Computed values

NbIrCoNi in Pmmm by PET-OMat-S (machine-learned potential) -> B0 234 GPa
Ni9GaAl2 in P4/mmm, no. 123 by DFT (LDA) -> largest on-site spin moment 0.112 Bohr magnetons